* α-cristobalite SiO₂(101) with a single-silanol density of 4.9 nm⁻², band of the Si-O stretch of OH bonded to Si (mixed with the motion of the slab's own bonds; bend of OH bonded to Si; the higher in wavenumber of 2 such; 6 modes per cell) at the reacting site before the step O-MoOCl3* + NH3 → O-MoOCl2(NH2)* + HCl (earlier: MoOCl4 binds at O-H and loses Cl as HCl), supercell cross-section 1.6 nm²: DFT (PBEsol) (remark: not checked against measurements) infrared band strength per cell for out-of-plane polarisation 570 km/mol
* 2×1-reconstructed (100) face of silicon with each row consisting of identically oriented OH–Si–Si–H dimers, band of the Si-O stretch of O bonded to Hf and Si (mixed with the symmetric Hf-O stretch of O bonded to Hf and Si; the higher in wavenumber of 2 such; one mode per cell) at the reacting site after the step O-H* + O-HfCl3* → (O)2HfCl2* + HCl (earlier: HfCl4 binds at O-H and loses Cl as HCl), supercell cross-section 1.2 nm²: DFT (PBEsol) (remark: not checked against measurements; the product may have lower forms) infrared band strength per cell for out-of-plane polarisation 280 km/mol